HSE06 hybrid DFT run on film of HfO2 on SiO2-covered Si(110), O atom (bonded to 1 Si at 1.60 Å and 1 Hf at 1.94 Å with an angle of 142°; 3.3 Å from the defect's centre; 1.3 Å into the amorphous SiO2 from the SiO2/HfO2 interface nearest the channel's lower face) at interstitial H (charge -1; 2.3 Å into the amorphous SiO2 from the SiO2/HfO2 interface nearest the channel's lower face) in a stack (remark: one small model of the interface; a bond of the stack has broken) finished: IAO atomic charge of oxygen in the electronic ground state = -0.85 e